With ωB97M-V//r2SCAN+rVV10, we obtain for the reaction Al* + 3 F* + TMEDA(g) → AlF3(TMEDA)(g) (TMEDA = tetramethylethylenediamine) at the added Al atom (originally bonded to 5 F) on defective α-AlF3(01-12) surface with one AlF3 added as an ad-unit (1.92 nm² cell) (remark: not checked against measurements) a total reaction energy per atom removed of 1.08 eV.
Calculations on the reaction Hf* + 4 F* + 2 PEt3(g) → Hf vacancy + HfF4(PEt3)2(g) at a top Hf atom (originally bonded to 6 F) on HfF4(100) surface (1.52 nm² cell) with HSE06-D3(BJ)//r2SCAN+rVV10 (remark: not checked against measurements) yield a total reaction energy per atom removed of 1.31 eV.
Calculations on the reaction Co* + 2 Cl* + 2 CH4(g) → Co(CH3)2(g) + 2 HCl(g) at the added Co atom (originally bonded to 4 Cl) on CoCl2(10-14) surface with one added formula unit of CoCl2 (1.49 nm² cell) with rev-vdW-DF2//r2SCAN+rVV10 (remark: r2SCAN+rVV10 missed its lab check on which materials etch; its electronic state is in doubt) yield a total reaction energy per atom removed of 5.11 eV.
Calculations on the etch reaction 1/2 In2O3(s) + 3 HCl(g) + 2 PEt3(g) → InCl3(PEt3)2(g) + 1.5 H2O(g) of In2O3 (bulk) (Ia-3) with RPBE//r2SCAN+rVV10 (remark: only r2SCAN+rVV10 has a lab check's verdict) yield a total reaction energy per atom removed of -2.64 eV.
Calculations on the reaction Zr* + 4 F* + 4 SiI4(g) → Zr vacancy + ZrI4(g) + 4 SiFI3(g) at a top Zr atom (originally bonded to 6 F) on β-ZrF4(100) (1.54 nm² cell) with RPBE//r2SCAN+rVV10 (remark: r2SCAN+rVV10 missed its lab check on which materials etch) yield a total reaction energy per atom removed of 0.12 eV.
Calculations on the etch reaction MgO(s) + 2 HCl(g) + TMEDA(g) → MgCl2(TMEDA)(g) + H2O(g) (TMEDA = tetramethylethylenediamine) of MgO (bulk) (Fm-3m) with r2SCAN+rVV10 yield a total reaction energy per atom removed of -0.89 eV.
Calculations on the reaction Hf* + 4 CH3SH(g) → Hf vacancy holding 4 H + Hf(SCH3)4(g) at a top Hf atom (originally bonded to 6 O) on bare (-111) surface of monoclinic HfO2 (1.31 nm² cell) with ωB97M-V//r2SCAN+rVV10 (remark: r2SCAN+rVV10 missed its lab check on which materials etch; the last uptake includes an O atom's return to its site) yield a total reaction energy per atom removed of 1.49 eV.
Calculations on the reaction Ga* + 3 F* + CH3SH(g) → Ga vacancy + GaF2(SCH3)(g) + HF(g) at a top Ga atom (originally bonded to 3 F and 2 O) on fluorinated β-Ga2O3(010), with 11.6 F per nm² (1.37 nm² cell) with RPBE//r2SCAN+rVV10 (remark: r2SCAN+rVV10 missed its lab check on which materials etch; the surface is metastable, as it has a lower form) yield a total reaction energy per atom removed of 1.93 eV.